Simulation summary

When the (110) surface plane of Ca5AuZn4 [P4/mmm] (film thickness 10.2 Å) is calculated with SG4, the work function is 2.90 eV.